Calculated properties

compound, symmetry, system, method, remark, work function [eV]
HfS2Se2Ta, -, "Sb atom occupying a Hf lattice site in a sheet, sublattice concentration 1/6", PBEsol, doubtful, 4.94
(110)-oriented Au13Cu2 surface, #2, slab thickness = 7.9 Å, r2SCAN, -, 4.97
(110)-oriented CoFe3Ni surface, #99, slab thickness = 5.2 Å, HSE06, doubtful, 4.45
(010)-oriented Pd2Ta surface, #71, slab thickness = 3.8 Å, r2SCAN, -, 5.06